compound & case & method & remark & result \\
\hline
dissociative electron capture by gaseous HfHF₂ to give HfF₂ + H⁻ & - & r²SCAN-D4//ωB97X-D3(BJ) & not checked against measurements; the spin-orbit correction may lower a closed shell slightly too much & reaction threshold energy from thermochemistry at 0 K 2.45 eV \\
isolated slab with 5 metal-atom layers built from bulk non-polar Pbcn ZrO₂ in the (111) orientation & planes indexed using lattice constants 5.0, 5.6, 5.2 Å, after adsorption of 1 HF on each face of the 48 Å² cell & one-shot HSE06 on r²SCAN+rVV10 orbitals and geometries & not checked against measurements; the Pbcn crystal isn't quite a minimum; it may have no barrier to the lower form; sensitive to the arrangement of H; only metastable; the k-mesh can miss a band edge & E_ea relative to the bulk conduction-band edge (mean of both sides) 2.35 eV \\